Simulation summary

Task: estimate the r²SCAN ΔSCF on r²SCAN+rVV10 geometries result for an I atom (bonded to Ti, and to Si of the surface) of intact adsorbed TiI4 on bare CoSi2(111) slab whose topmost trilayer is Si–Co–Si (coverage 0.91 per nm²) (remark: its lab check passed, but had no case like this; partly dissociated, with a bond stretched by over 18%; at best metastable, as a reacted form is lower).
Answer: I 3d5/2 core-level binding energy (CLBE, Fermi-level reference, aligned to one measured peak) 619.38 eV

Task: estimate the r2SCAN meta-GGA result for an O atom (bonded to 4 Zn at 1.89 to 2.03 Å) in amorphous ternary oxide containing indium and zinc in a mole ratio of 2 to 1 (defect-free, quenched sample 6) (remark: such values missed their lab check; a learned potential made the glass).
Answer: nuclear quadrupole coupling constant C_Q of ¹⁷O 3.24 MHz and EFG asymmetry parameter η 0.20

Q: What does ωB97M-V//ωB97X-D3(BJ) give for the gas-phase proton-transfer reaction W(OH)3Br2 + H2O → W(OH)4Br + HBr?
A: The Eckart tunnelling correction κ for the highest-energy TS at 100 °C is 1, the Eckart tunnelling correction κ for the highest-energy TS at 200 °C is 1, the Eckart tunnelling correction κ for the highest-energy TS at 300 °C is 1 and the Eckart tunnelling correction κ for the highest-energy TS at 400 °C is 1.

Q: What does dielectric-dependent range-separated hybrid r²SCAN give for B_i (intralayer) in free-standing monolayer 1T-SnS2 (remark: depends on the cell's size; such values missed their lab check)?
A: The (+/0) CTL above the VBM is 2.62 eV, the donor ionization energy (+/0) is 0.97 eV, the defect level ε(+1/0) with respect to the vacuum level is -5.41 eV, the acceptor ionization energy (0/−) is 3.15 eV, the (0/−) CTL below the CBM is 0.44 eV and the defect level ε(0/-1) with respect to the vacuum level is -4.88 eV.

Task: estimate the r2SCAN meta-GGA result for the polar Pca2₁ phase of HfO2 with 6.25 cat.% Al and 6.25 cat.% Nb (clamped to the polar phase's (001) plane at 0% biaxial strain, in its own lowest orientation, one quasi-random Hf28Al2Nb2O64 cell) (remark: not checked against measurements).
Answer: shortest pseudocubic lattice parameter 4.991 Å, intermediate pseudo-cubic cell parameter 5.037 Å and longest cell edge in the pseudocubic setting 5.257 Å

Task: estimate the RPBE//r²SCAN+rVV10 result for the reaction N-H* + SiH(NMe2)3 → N-SiH(NMe2)2* + HNMe2 (first ligand exchange) on (101)-oriented alpha-cristobalite SiO2 with a surface concentration of 4.9 NH2/nm2 (1.63 nm² cell) (remark: not checked against measurements; the surface is metastable, as it has a lower form).
Answer: E_ads before reaction (negative = bound) 0.49 eV, reaction energy with reactants and products at infinite separation 0.19 eV, net energy change from isolated reactants to isolated products at the most favorable site examined 0.16 eV, ΔE (separated reactants → adsorbed products, before desorption) 0.54 eV and energy cost of releasing the product molecule from the surface into the gas phase -0.35 eV

Q: What does PBEsol on r²SCAN geometries give for Sn on W's site in WC (P-6m2) (remark: not checked against measurements)?
A: The solution energy of Sn relative to bulk Sn and bulk W is 5.89 eV.

Task: estimate the r²SCAN+rVV10 result for the reaction SiH3(g) + H* → SiH4(g) (abstraction by a radical) at a surface Si atom on H-terminated 3C-SiC(001)-(2×1) (1.52 nm² cell).
Answer: TS distance between the Si and H atoms that become bonded 1.86 Å, TS bond length of the Si–H bond that is cleaved 1.66 Å and lower bound on the TS imaginary frequency 554 1/cm

Task: estimate the HSE06 ΔSCF on r²SCAN+rVV10 geometries result for a Si atom (in C3H9Si; bonded to 3 C, and to O of the surface) of reacted SiMe3Cl (split into C3H9Si (on O) and Cl (on Hf)) on bare a-HfO2 (coverage 0.84 per nm²) (remark: not checked against measurements; one small patch, and a learned potential made the glass; other products may be lower).
Answer: Si 2p3/2 binding energy minus that of Si bonded to 3 C and one Cl in Si(CH3)3Cl gas -0.95 eV

Task: estimate the PBEsol on r²SCAN geometries result for Ti-site K in amorphous TiN (mean over sites) (remark: not checked against measurements; a learned potential made the glass).
Answer: ΔE_sub, reference: bulk K, bulk Ti 4.33 eV

Task: estimate the rev-vdW-DF2 result for Al(CH3)F_ads on rhodium (100).
Answer: Bader charge on the adsorbate (net) 0.86 e, ΔΦ upon adsorption (1 adsorbate per 1.16 nm²) 0.17 eV and maximum harmonic vibrational wavenumber of the adsorbate 2918 1/cm

Task: estimate the DD-r²SCAN result for a vacancy of Hf in HfZrO4 (Pc) (net spin 0 μB at charge 0 and 1 μB at charge -1) (remark: the same atoms are lower as another defect; a lower electronic state was found; the carrier changes its orbital on the way; one vibration describes it poorly; from an extrapolated curve; such barriers missed their lab check, and real ones can be far lower).
Answer: electron capture barrier E_b (classical, CCD, initial charge state q = 0) 0.00 eV

Q: What does r²SCAN-D4//ωB97X-D3(BJ) give for gaseous Rh(CH3)3F3 (remark: a species has a lower, rearranged form)?
A: The energy of the quartet relative to the doublet is 76.7 kJ/mol.

Task: estimate the ωB97M-V with measured sublimation enthalpies result for the reaction Ru(C6H6)(chd)(g) + 8 O3(g) → Ru(s) + 12 CO2(g) + 7 H2(g) (chd: 1,3-cyclohexadiene) (remark: this method missed its lab check).
Answer: ΔH(298 K) of reaction -65.88 eV

Q: What does rev-vdW-DF2 give for SiH4 on acac-precovered Mo(110) (1.7 acac/nm²) (1.75 nm² cell, acac: acetylacetonate) (remark: this method missed its lab check on clean surfaces; the layer rearranges into a higher form than its reference, and a lower one may exist; an adsorbed state may be short-lived; it may split as it lands; the search may have missed a lower arrangement of the layer; the clean surface's cell may differ in width)?
A: The change in adsorbate binding energy from the clean surface (positive = weakened, negative = strengthened) is 0.16 eV.

Task: estimate the LAK on r²SCAN geometries result for an H atom (of a hydroxyl; nearest O at 0.968 and 2.25 Å; its O has Zn at 1.96 Å (which has 5 O), Zn at 2.02 Å (4 O), Zn at 2.03 Å (4 O)) at interstitial H (charge +1; as a hydroxyl; nearest metals Zn at 2.5 Å, Zn at 2.6 Å, Zn at 2.6 Å, Zn at 2.7 Å and Zn at 2.9 Å) in amorphous ternary oxide containing indium and zinc in a mole ratio of 1 to 2 (remark: such values missed their lab check, which had only other elements; a learned potential made the glass).
Answer: nuclear quadrupole coupling constant C_Q of ²H 0.289 MHz and EFG asymmetry parameter η 0.02